DFT results

r2SCAN+rVV10 gives monoclinic ordered RbLiPS$_{3}$ in C2/m a nearest neighbours (P–S) of 2.03 Å, a nearest neighbours (Li–S) of 2.42 Å and a nearest neighbours (Rb–S) of 3.35 Å.

r²SCAN predicts that monoclinic Cu$_{3}$SiSe$_{2}$S$_{2}$ in C2 has a nearest neighbours (Si–S) of 2.16 Å, a nearest neighbours (Cu–S) of 2.26 Å and a nearest neighbours (Si–Se) of 2.30 Å.

r²SCAN gives La10Sn3P3 in P-62m a nearest neighbours (La–La) of 2.99 Å, a nearest neighbours (La–P) of 3.03 Å and a nearest neighbours (La–Sn) of 3.16 Å.

r²SCAN predicts that orthorhombic Ca$_{3}$Ti$_{2}$O$_{7}$ in Cmcm has a nearest neighbours (Ti–O) of 1.93 Å and a nearest neighbours (Ca–O) of 2.26 Å.